Q: What does r2SCAN+rVV10 give for the etch step (*NH)(*O)2SiF + HCl(g) → (*NH)(*O)SiClF + *OH (HCl breaking the Si-O back bond; NH in place of one of the site's O neighbours) on α-cristobalite SiO2(101) with 4.9 single silanols per nm² (1.63 nm² cell)?
A: The theoretical band gap of the thin slab before the reaction step, including surface states is 5.99 eV, the theoretical band gap of the thin slab at the transition state, including surface states is 5.75 eV and the theoretical energy gap Eg of the thin slab with its surface states after reaction, before product desorption is 6.53 eV.